First-principles data

* clean GaAs(111)B-2×2, reaction AsH3(g) → AsH2* + H* (dissociative adsorption) at two atoms of one trimer (bare As and bare As), 1.66 nm² cell: r2SCAN+rVV10 length of the newly formed As-As bond in the product 2.46 angstrom, r(H-As), bond formed, in the product geometry 1.53 angstrom